Simulation summary

PBEsol on HSE06 geometries predicts that Al on La's site next to N on O's site in hexagonal La2O3 (P-3m1) (charge +2, spin 1/2, on the O site with 4 La at a mean 2.39 Å, about C1 symmetry, nucleus: La with 7 O at 2.33 to 2.82 Å and 1 N at 2.88 Å, 2.88 Å from the atom with the most spin) (remark: the isotropic part lacks core polarization) has a ¹³⁹La Fermi contact hyperfine coupling of -12.2 MHz and an anisotropic HF constant b of ¹³⁹La (defined by A∥ = a + 2b) of 4.05 MHz.